{"formula": "ordered Ga0.5Al0.5As0.5Sb0.5", "sg": "Cm, No. 8", "xc": "GGA-PBE", "calculated VBM–CBM gap [eV]": 0.34}
{"formula": "ordered PdPtSi0.5Ge1.5", "sg": "I4mm, No. 107", "xc": "r²SCAN", "E_f [eV per atom]": -0.40}
{"formula": "ordered In0.75Ga0.25Te", "sg": "I-42m, No. 121", "case": "(100) surface plane, 8.3 Å thick", "xc": "r²SCAN", "IP [eV]": 5.34}
{"formula": "Mg2SrCS", "sg": "P3m1, No. 156", "case": "neutral S_i center, relative to the pure elements, supercell of 30 atoms", "xc": "LAK", "remark": "doubtful: it includes the strain energy of another functional's geometry", "defect formation enthalpy ΔH_f [eV]": -0.16}
{"formula": "CuPt-ordered GaP0.5As0.5", "observed": "GaP0.5As0.5 (alloy, F-43m): band gap 2.05 eV", "xc": "PBE0@PBE", "calculated VBM–CBM gap [eV]": 2.48}
{"formula": "ordered Al0.75In0.25Sb0.75As0.25", "sg": "R3m, No. 160", "xc": "revPBE+D3(BJ)", "calculated VBM–CBM gap [eV]": 0.60}
{"formula": "reidite (ZrSiO4)", "case": "(101) surface plane, 12.9 Å thick", "xc": "optB86b-vdW", "remark": "doubtful: it includes the strain energy of another functional's geometry", "surface energy [J m-2]": 1.87}
{"formula": "Ti3Ir3GeSi2", "sg": "P3", "case": "neutral Ir-on-Si antisite (next to 6 Ir and 3 Ti), 27-atom cell, from the pure elements", "xc": "r²SCAN", "remark": "doubtful: it includes the strain energy of another functional's geometry", "defect formation enthalpy ΔH_f [eV]": 1.64}
{"formula": "ZrMoTe4", "sg": "P21/m", "xc": "LDA", "calculated VBM–CBM gap [eV]": 0.00}
{"formula": "marcasite-type NiSb2", "case": "(010) surface plane, 9.6 Å thick", "xc": "r²SCAN", "remark": "doubtful: it includes the strain energy of another functional's geometry", "surface energy [J m-2]": 0.81}
{"formula": "ordered NbW0.5Mo1.5", "sg": "Cmm2, No. 35", "case": "(010) surface plane, 6.8 Å thick", "xc": "GGA-PBEsol", "DOS near E_F (about ±0.2 eV) [states/eV per atom]": 0.971}
{"formula": "CoRuTa2", "sg": "P4/mmm, No. 123", "xc": "GGA-PBEsol", "remark": "not the ground state", "elastic stiffness c13 [GPa]": 205.2, "elastic stiffness c33 [GPa]": 240.5, "elastic stiffness c44 [GPa]": 59.41, "maximum atom-resolved spin moment [Bohr magnetons]": 1.044}
{"formula": "CrSi2", "sg": "I4/mmm, No. 139", "case": "(110) surface plane, 10.8 Å thick", "xc": "GGA-PBEsol", "remark": "doubtful", "⟨d_NN⟩ [Å]": 2.419, "film thickness (nucleus to nucleus) [Å]": 8.680, "minimum interatomic distance [Å]": 2.379}
{"formula": "In2Mg3SiO8", "sg": "Cm, No. 8", "xc": "rSCAN", "electron effective mass m* [mₑ]": 0.32}
{"formula": "3C-SiC", "observed": "bulk modulus 225 GPa (β (3C), 298 K, from elastic constants)", "xc": "rSCAN", "compression modulus [GPa]": 228}
{"formula": "Ge5Si5C2", "sg": "Pm", "case": "Sb substituting for Ge (site 2 of 5), 1 in 20", "xc": "GGA-PBEsol", "unit cell dimension a [Å]": 6.631, "b-axis lattice constant [Å]": 3.711, "c [Å]": 9.013, "⟨d_NN⟩ (dopant site, 4-fold coordination) [Å]": 2.558, "per-atom volume change ΔV/V_0 [%]": 3.706}